Simulation summary

At the r2SCAN level, Ta2SrNa2O7 (I4/mmm) shows an optical dielectric constant of 3.86, a lowest optic-mode frequency ω_opt,min of -44 cm⁻¹ and a highest phonon frequency at Γ with the non-analytical term correction of 864 cm⁻¹.
At the r2SCAN level, hexagonal Na3Sb (P63/mmc) shows an optical dielectric constant of 7.13, a wavenumber of the lowest optical phonon at the Γ point of 47 cm⁻¹, a highest phonon frequency at Γ with the non-analytical term correction of 205 cm⁻¹ and a mean polar phonon frequency of 110 cm⁻¹.